Calculated properties

With PBEsol, we obtain for ScIrAs (space group P31m) a density of states within about 0.4 eV of the Fermi level of 0.494 states/eV per atom.

With HSE06@PBE, we obtain for a K atom occupying a Rb lattice site in RbLuF<sub>4</sub> (space group R-3m) (1 out of 4) a calculated widest gap near the Fermi level of 9.339 eV and a calculated gap between filled and empty levels of 9.339 eV.

Calculations on the (110) MnCo<sub>3</sub> surface (space group P4/mmm) (7.9 Å thick film) with MEAM (force field) yield a surface energy of 1.75 J/m².

Calculations on the (10-10) Rb<sub>2</sub>SnF<sub>6</sub> surface (space group P-3m1) (21.4 Å thick film) with PBE0@PBE yield a calculated band gap of 8.20 eV.

With PET-MAD-S 1.6 (machine-learned potential), we obtain for an In atom occupying a Ta lattice site in 1T-TaSe<sub>2</sub> (1-in-9 doping, with -3% equibiaxial strain parallel to (0001)) (remark: doubtful: it includes the strain energy of another functional's geometry) a substitution energy of 2.70 eV.

Calculations on a N atom occupying an O lattice site in stishovite (SiO<sub>2</sub>) (1 out of 16) with PBE yield a net spin moment of the cell of 1 μB and a largest spin moment on one atom of 0.762 μB.

With PBE, we obtain for ZrAs<sub>2</sub>S<sub>6</sub> (space group P4<sub>2</sub>/m) a formation energy of -0.46 eV per atom.

Calculations on AuInSn (space group C2/m) with LDA yield a density of states within about 0.2 eV of the Fermi level of 0.389 states/eV per atom.